Computed values

Formula & Theory & Breaking C–C bond length in the transition state [Å] & abs(ν$_{imag}$) at the TS, rigid slab [cm-1] & Q$_{ads}$^TS (Bader, net) [e] & ZPE(TS) − ZPE(reactant state) [eV] \\
\hline
the reaction CCC* → C2* + C* on Al/Ru-terminated RuAl(110) & rev-vdW-DF2 & 1.98 & 406 & -1.94 & -0.05 \\
dissociation step *CF$_3$C(O)CCO → *CC(CF$_3$)O + *CO on the (100) facet of Rh & rev-vdW-DF2 & 1.95 & 494 & -0.98 & -0.06 \\